ScAlO3 (R3c), neutral vacant aluminum site, 40 atoms per supercell, pure elements as reference; DFT (r2SCAN) (remark: doubtful: it includes the strain energy of another functional's geometry); defect formation energy 12.7 eV
Hf2Pd (I4/mmm), neutral palladium-on-hafnium antisite defect, supercell of 27 atoms, under hafnium-rich conditions; DFT (r2SCAN); defect formation energy 2.0 eV